Simulation summary

## Ga<sub>3</sub>InS<sub>4</sub> [R3m], V<sub>In</sub><sup>0</sup>, 32-atom cell, μ<sub>i</sub> = μ<sub>i</sub>(pure element)
r²SCAN+D3(BJ) results
formation enthalpy: 3.6 eV

## MnLiNaS<sub>2</sub> [P1], V<sub>Li</sub><sup>0</sup>, 30-atom cell, μ<sub>i</sub> = μ<sub>i</sub>(pure element)
MACE-MPA-0 (machine-learned potential) results
formation enthalpy: 2.2 eV

## Nb<sub>3</sub>Ta<sub>2</sub>TiC<sub>3</sub> [R3], V<sub>Ta</sub><sup>0</sup> (site 2 of 2), 36-atom cell, μ<sub>i</sub> = μ<sub>i</sub>(pure element)
DFT (PBEsol) results
formation enthalpy: 5.4 eV

## AlHf<sub>3</sub>C<sub>2</sub> MAX phase [P6<sub>3</sub>/mmc], V<sub>Hf</sub><sup>0</sup> (3-fold site), 36-atom cell, μ<sub>i</sub> = μ<sub>i</sub>(pure element)
DFT-LDA results
remark: doubtful: it includes the strain energy of another functional's geometry
formation enthalpy: 6.0 eV

## Zn<sub>4</sub>Se<sub>3</sub>Te [Pmm2], H<sub>i</sub><sup>0</sup>, 32-atom cell, μ<sub>i</sub> = μ<sub>i</sub>(pure element)
SCAN+rVV10 results
remark: doubtful: it includes the strain energy of another functional's geometry
formation enthalpy: 2.3 eV

## SnTiS<sub>2</sub>Se<sub>2</sub> [P3m1], V<sub>S</sub><sup>0</sup> (site 3 of 4), 48-atom cell, μ<sub>i</sub> = μ<sub>i</sub>(pure element)
HSE06+D3(BJ) results
remark: doubtful: it includes the strain energy of another functional's geometry
formation enthalpy: 3.0 eV

## Mg3AuN [Pm-3m], neutral Mg interstitial, 40-atom cell, from the pure elements
SCAN results
remark: doubtful: it includes the strain energy of another functional's geometry
formation enthalpy: 2.4 eV

## SnSi4C5 [Cm], neutral C vacancy (site 3 of 5), 30-atom cell, from the pure elements
DFT (PBEsol) results
formation enthalpy: 1.6 eV

## ZrTiW2Si8 [C222], neutral Ti-on-Si antisite (next to 5 Si, 1 Ti, 3 W and 1 Zr), 24-atom cell, from the pure elements
AM05 results
remark: doubtful: it includes the strain energy of another functional's geometry
formation enthalpy: 0.8 eV

## CdS [R3m], V<sub>S</sub><sup>0</sup> (site 3 of 4), 32-atom simulation cell, Cd-rich chemical potentials
DFT (PBEsol) results
formation enthalpy: 1.5 eV

## GaIr<sub>4</sub>La<sub>2</sub>As<sub>3</sub> [P-4m2], V<sub>As</sub><sup>0</sup> (5-fold site), 30-atom cell, μ<sub>i</sub> = μ<sub>i</sub>(pure element)
DFT (PBEsol) results
formation enthalpy: 3.2 eV

## Ba2CaPt7B2 [C2/m], neutral Pt vacancy (12-fold site), 36-atom cell, from the pure elements
r²SCAN-L results
remark: doubtful: it includes the strain energy of another functional's geometry
formation enthalpy: 1.6 eV

## CoFe<sub>15</sub> [Pm-3m], He<sub>i</sub><sup>0</sup>, 32-atom simulation cell, Fe-rich chemical potentials
r2SCAN meta-GGA results
formation enthalpy: 4.2 eV

## SnPtS [Pca2<sub>1</sub>], Sn<sub>Pt</sub><sup>0</sup>, 24-atom cell, μ<sub>i</sub> = μ<sub>i</sub>(pure element)
DFT-LDA results
remark: doubtful: it includes the strain energy of another functional's geometry
formation enthalpy: 2.1 eV

## Al<sub>5</sub>Ga<sub>2</sub>Sb<sub>7</sub> [I-4m2], V<sub>Sb</sub><sup>0</sup> (site 4 of 4), 28-atom cell, μ<sub>i</sub> = μ<sub>i</sub>(pure element)
PET-MAD-S 1.6+D3(BJ) (machine-learned potential) results
formation enthalpy: 3.5 eV

## La<sub>8</sub>Ge<sub>5</sub>Sn [I-4], Ge<sub>i</sub><sup>0</sup>, 28-atom cell, μ<sub>i</sub> = μ<sub>i</sub>(pure element)
r²SCAN+D3(BJ)-ATM+SOC results
remark: doubtful: it includes the strain energy of another functional's geometry
formation enthalpy: 0.7 eV

## Ba2Pt4Ga3Sb [C222], neutral Sb-on-Pt antisite (site 1 of 3), 30-atom cell, from the pure elements
DFT (PBEsol) results
formation enthalpy: 0.7 eV

## SnGe<sub>4</sub>Si [Cm], Sn<sub>Ge</sub><sup>0</sup> (site 8 of 8), 36-atom cell, μ<sub>i</sub> = μ<sub>i</sub>(pure element)
DFT (PBEsol) results
formation enthalpy: 0.1 eV

## B<sub>5</sub>N<sub>3</sub>P<sub>2</sub> [R3m], P<sub>N</sub><sup>0</sup> (site 1 of 3), 40-atom cell, μ<sub>i</sub> = μ<sub>i</sub>(pure element)
r2SCAN meta-GGA results
formation enthalpy: 1.4 eV

## Li14P2N6O3 [P-3], neutral O interstitial, 25-atom cell, from the pure elements
PBEsol+D3(BJ) results
remark: doubtful: it includes the strain energy of another functional's geometry
formation enthalpy: -0.9 eV

## YBa<sub>2</sub>B<sub>2</sub>O<sub>6</sub>Cl [P2<sub>1</sub>/m], V<sub>Ba</sub><sup>0</sup> (15-fold site), 48-atom cell, μ<sub>i</sub> = μ<sub>i</sub>(pure element)
DFT (PBEsol) results
formation enthalpy: 9.2 eV

## Ge<sub>11</sub>Si [P-4m2], V<sub>Ge</sub><sup>0</sup> (site 5 of 6), 48-atom simulation cell, Ge-rich chemical potentials
HSE06 hybrid DFT results
remark: doubtful: it includes the strain energy of another functional's geometry
formation enthalpy: 3.1 eV

## Al<sub>3</sub>AuY<sub>3</sub>Si<sub>2</sub> [P31m], V<sub>Si</sub><sup>0</sup>, 27-atom cell, μ<sub>i</sub> = μ<sub>i</sub>(pure element)
HSE06 hybrid DFT results
remark: doubtful: it includes the strain energy of another functional's geometry
formation enthalpy: 1.9 eV

## SrRhZnIn [R3m], neutral In-on-Zn antisite, 32-atom cell, from the pure elements
HSE06 hybrid DFT results
remark: doubtful: it includes the strain energy of another functional's geometry
formation enthalpy: -0.1 eV

## Mo3ReS6Te2 [Pmm2], neutral Te-on-S antisite (site 3 of 3), 24-atom cell, from the pure elements
GAM results
remark: doubtful: it includes the strain energy of another functional's geometry
formation enthalpy: 0.9 eV

## Al<sub>2</sub>PAs [R-3m], As<sub>Al</sub><sup>0</sup> (next to 6 As), 32-atom cell, μ<sub>i</sub> = μ<sub>i</sub>(pure element)
PBEsol+D3(BJ) results
remark: doubtful: it includes the strain energy of another functional's geometry
formation enthalpy: 0.7 eV

## Al<sub>2</sub>In<sub>5</sub>Sb<sub>7</sub> [Imm2], V<sub>Sb</sub><sup>0</sup> (site 1 of 4), 28-atom cell, μ<sub>i</sub> = μ<sub>i</sub>(pure element)
r²SCAN+SOC results
remark: doubtful: it includes the strain energy of another functional's geometry
formation enthalpy: 2.9 eV

## ZrY<sub>14</sub>La [P4/mmm], La<sub>Y</sub><sup>0</sup> (site 4 of 5), 32-atom cell, μ<sub>i</sub> = μ<sub>i</sub>(pure element)
PET-OMat-S (machine-learned potential) results
formation enthalpy: 0.0 eV

## Nb3WAl2C2 [P3m1], neutral N interstitial, 32-atom cell, from the pure elements
r2SCAN meta-GGA results
formation enthalpy: -1.3 eV

## Hf3ZrCo4 [R-3m], neutral Hf vacancy (site 2 of 2), 32-atom cell, from the pure elements
MACE-MPA-0 (machine-learned potential) results
formation enthalpy: 2.0 eV

## Ir<sub>3</sub>La<sub>8</sub>Te<sub>4</sub>Se [R-3m], V<sub>Ir</sub><sup>0</sup>, 32-atom cell, μ<sub>i</sub> = μ<sub>i</sub>(pure element)
PET-OMAD-S (machine-learned potential) results
formation enthalpy: 1.4 eV

## Sn<sub>2</sub>W<sub>2</sub>S<sub>7</sub>Se [Cm], Se<sub>Sn</sub><sup>0</sup> (next to 5 S and 1 Se), 36-atom cell, μ<sub>i</sub> = μ<sub>i</sub>(pure element)
r2SCAN meta-GGA results
formation enthalpy: 1.9 eV